Calculated properties

According to DFT-LDA, Sb substituting for Al in AgAlS2 (P3m1) (1 in 9) (remark: doubtful: it includes the strain energy of another functional's geometry) has a substitutional energy of 2.60 eV.

At the HSE level, Ag substituting for In in La3RuIn (R3c) (1 in 6) (remark: doubtful: it includes the strain energy of another functional's geometry) shows a substitutional energy of 1.02 eV.

At the HSE level, Y substituting for Ta (site 1 of 2) in Ta2WMoS8 (P3m1) (1 in 6) (remark: doubtful: it includes the strain energy of another functional's geometry) shows a substitutional energy of 0.73 eV.

According to GGA-PBEsol, a Bi-for-Pd substitution (Bi_Pd) (site 1 of 2) in Pd3NiSe4 (P42/m) (1 out of 12) has a substitutional energy of 0.67 eV.

At the GGA-PBEsol level, a Cr-for-Fe substitution (Cr_Fe) (8-fold site) in Fe5Al6 (C2/m) (1 out of 15) shows a substitutional energy of 1.16 eV.

According to HSE, S substituting for F in a sheet of UO2F2 (1 in 14) (remark: doubtful: it includes the strain energy of another functional's geometry) has a substitutional energy of 5.88 eV.

According to HSE, Bi substituting for Te in a sheet of WTe2 (1 in 24) (remark: doubtful: it includes the strain energy of another functional's geometry) has a substitutional energy of 1.82 eV.

According to r²SCAN, a Br-for-C substitution (Br_C) (site 1 of 2) in epsilon-Fe2N-type W2C (1 out of 9) has a substitutional energy of 7.62 eV.

At the BLYP level, Ni substituting for Cr in Mo2CrMn3 (R-3m) (1 in 4) (remark: doubtful: it includes the strain energy of another functional's geometry) shows a substitutional energy of 0.06 eV.

At the HSE level, a Cl-for-S substitution (Cl_S) in Sc5Sb3S (P-31m) (1 out of 6) shows a substitutional energy of 0.95 eV.

According to AM05, Mo substituting for Mn in MnAu4Ag (P4/mmm) (1 in 4) (remark: not the ground state; doubtful: it includes the strain energy of another functional's geometry) has a substitutional energy of 1.71 eV.

According to PET-OMat-S (machine-learned potential), a Ti-for-Sc substitution (Ti_Sc) (next to 1 Co, 4 Rh, 6 Sc and 3 Zn) in Sc4Rh2CoZn (R-3m) (1 out of 16) has a substitutional energy of 0.32 eV.